DFT results

r²SCAN+rVV10 gives a tetragonal BaTiO$_{3}$(001) film (space group P4mm) between two short-circuited SrO-terminated SrRuO$_{3}$(001) electrodes (25 cation planes thick, ending in TiO2, cubic perovskite SrRuO3 strained to fit the film, abrupt single-domain model, at the interface that the polarization points toward) (remark: not checked against measurements) an areal density of contacts from the film's Ti to the electrode's Sr of 25.4 per nm², a shortest length of contacts from the film's Ti to the electrode's Sr of 3.40 Å, a mean length of contacts from the film's Ti to the electrode's Sr of 3.40 Å, an areal density of contacts from the film's Ba to the electrode's Sr of 6.4 per nm², a shortest length of contacts from the film's Ba to the electrode's Sr of 3.97 Å and a mean length of contacts from the film's Ba to the electrode's Sr of 3.97 Å.
r²SCAN+rVV10 predicts that a tetragonal PbTiO$_{3}$(001) film (space group P4mm) between two short-circuited SrO-terminated SrRuO$_{3}$(001) electrodes (17 cation planes thick, ending in TiO2, cubic perovskite SrRuO3 strained to fit the film, abrupt single-domain model, with Zr in place of all the outermost cations at its top interface, polarized away from the top interface, at the interface that the polarization points toward) (remark: not checked against measurements) has an areal density of contacts from the film's Ti to the electrode's Sr of 26.6 per nm², a shortest length of contacts from the film's Ti to the electrode's Sr of 3.44 Å, a mean length of contacts from the film's Ti to the electrode's Sr of 3.44 Å, an areal density of contacts from the film's Pb to the electrode's Sr of 6.6 per nm², a shortest length of contacts from the film's Pb to the electrode's Sr of 4.00 Å and a mean length of contacts from the film's Pb to the electrode's Sr of 4.00 Å.